First-principles data

Cu3TaTe4 [P-43m] by HSEsol → volume 25.8 Å3/atom